At the DFT-PBEsol level, the (110) surface plane of Bi$_2$Ni$_3$Sn$_2$ in C2/m (7.7 Å thick film) shows a mean distance to the nearest neighbour of 2.552 Å, a distance between the film's outermost nuclei of 6.629 Å and a shortest distance between two atoms of 2.525 Å.